Simulation summary

DFT-PBEsol predicts that SrTiNiAs2 (I-4m2) has a Hill shear modulus of 31.76 GPa, a Hill-averaged Young's modulus of 83.08 GPa, a Poisson's ratio (Voigt–Reuss–Hill average) of 0.308, an isotropic aggregate V_P of 4.424 km/s, a transverse wave speed c_T in a polycrystalline solid of 2.331 km/s and an elastic Debye temperature θ_D of 288.1 K. HISS gives Ba2NiO4(001) surface (I4/mmm) (t_film = 6.4 Å) a calculated E_g of 0.0 eV. DFT-r2SCAN predicts that Rh2ZnIn2(100) surface (P4/mbm) (t_film = 13.0 Å) has a calculated E_g of 0.0 eV. HSE06+D3 gives Y2GeCl2 (R-3m) an atomic volume of 27 Å3/atom. DFT-r2SCAN gives orthorhombic GdVO3(100) surface (t_film = 5.6 Å) (remark: not the ground state) a magnetic moment of 1.8 μ_B/atom. DFT-r2SCAN gives Ca2CrNbO6(010) surface (P21/c) (t_film = 5.5 Å) (remark: not the ground state) an E_surf of 1.4 J/m2. DFT-r2SCAN gives a neutral C interstitial in LaRu (P63/mmc) (32-atom cell) (remark: doubtful) a near-Fermi-level density of states (DOS, window half-width ≈ 0.4 eV) of 0.581 states/eV per atom. DFT-r2SCAN predicts that Ca2Ti2SnO8 (C2/m) has a harmonic mean of the directional hole effective masses of 2.552 m_e. TPSS predicts that a neutral Ta vacancy defect (VTa) in TaMo2 (I4/mmm) (supercell of 27 atoms) has a near-Fermi-level density of states (DOS, window half-width ≈ 0.4 eV) of 0.668 states/eV per atom. DFT-PBEsol predicts that Ba4N2HBr(11-20) surface (R-3m) (t_film = 6.0 Å) has a calculated direct band gap of 0.750 eV. DFT-r2SCAN gives a neutral Ag vacancy defect (VAg) (site 3 of 5) in Ag5CuAl4 (Pm) (supercell of 40 atoms) a near-Fermi-level density of states (DOS, window half-width ≈ 0.4 eV) of 0.242 states/eV per atom. DFT-r2SCAN gives As at the Te position (AsTe) (next to 2 Ti and 1 Zr) in ZrTiSe3Te (Pm) (1 of 4 replaced) (remark: doubtful: it includes the strain energy of another functional's geometry) a ΔE_sub of 1.0 eV. PET-OMat-S (machine-learned potential) gives Sn substituting for Bi in KBiO2 (C2/c) (1 in 8) a ΔE_sub of 0.2 eV. DFT-PBEsol gives neutral antisite Ge on the Pd sublattice (GePd) in SrPdRhGe2 (P4/nmm) (supercell of 30 atoms) a near-Fermi-level density of states (DOS, window half-width ≈ 0.4 eV) of 0.378 states/eV per atom. r²SCAN+D3(BJ)-ATM gives Lu2TiO5 (Cmcm) a calculated direct band gap of 3.425 eV. PET-OMAD-S+D3(BJ) (machine-learned potential) gives a 2D slab of In6TeS2Se3 (Cm) (layer count 1) a cleavage energy of 0.5 J/m2. DFT-PBEsol predicts that a neutral O vacancy defect (VO) (next to 2 Ga and 1 Ge) in Sc2Ga2GeO8 (C2/m) (26-atom supercell, elemental reference states) has a formation energy E_f of 5.2 eV. SCAN+rVV10 predicts that Cs2MgBr4(100) surface (I4/mmm) (t_film = 8.0 Å) has a calculated direct band gap of 4.215 eV. DFT-PBEsol gives the (001) surface of Cs2IrOCl5 (Cmcm) (8.6 Å film) a magnetic moment of 0.2 μ_B/atom. LAK predicts that the (001) face of thallium chloride (TlCl) (Fm-3m) (t_film = 15.8 Å) has an IP of 5.8 eV. optB88-vdW predicts that NiCo2Si2 (Pmma) has a near-Fermi-level density of states (DOS, window half-width ≈ 0.4 eV) of 0.611 states/eV per atom. rVV10 predicts that Bi substituting for Pb (next to 3 S and 3 Se) in Pb4S2SeTe (R-3m) (1 in 16) (remark: doubtful: it includes the strain energy of another functional's geometry) has a ΔE_sub of 1.0 eV. DFT-PBEsol predicts that SrSO2 (Aea2) (remark: doubtful: the cell and its end members may not have kept one structure) has an E_mix (ref. SrS3 and SrO3, both Aea2) of -600.4 meV per atom. DFT-HSE06 predicts that a (0001)-oriented slab of Pt2Cu (thickness ~13 Å, Pd replacing the outermost Pt atoms) has a work function φ of 5.2 eV. DFT-PBEsol gives a neutral Rh vacancy defect (VRh) (site 2 of 3) in Y4Rh3Pd (P4/mmm) (supercell of 32 atoms) a near-Fermi-level density of states (DOS, window half-width ≈ 0.4 eV) of 0.549 states/eV per atom. DFT-r2SCAN predicts that AgCu9(110) surface (P4/mmm) (t_film = 5.5 Å) has a mean distance to the closest neighbouring atom of 2.486 Å, a distance between the top and bottom atomic planes of the slab of 4.151 Å and a minimum nearest-neighbour distance of 2.440 Å. DFT (LDA) gives SnGeO2 (P4/nmm) a calculated maximum gap around the Fermi energy of 0.720 eV and a calculated HOMO-LUMO energy gap ΔE_HL of 0.720 eV. r²SCAN+rVV10 gives the (110) surface of PtAl3 (Pnma) (7.6 Å film) an E_surf of 1.4 J/m2. DFT-r2SCAN gives a neutral Ag vacancy defect (VAg) (6-fold site) in CsAg3Br6 (P1) (30-atom supercell, elemental reference states) a formation energy E_f of 1.6 eV. PBEsol+DMFT predicts that PbFe2HfO6 (Pmn21) (remark: not the ground state) has a calculated E_g of 3.6 eV. r²SCAN+SOC gives TiAgZnIn(110) surface (P4mm) (t_film = 8.4 Å) a calculated E_g of 0.0 eV. optB88-vdW gives a (11-20) film of PtPdNi2 (about 8 Å thick) a near-Fermi-level density of states (DOS, window half-width ≈ 0.2 eV) of 1.621 states/eV per atom, a near-E_F spin polarization of -65.57 % and a largest atomic spin magnetic moment of 0.902 μB.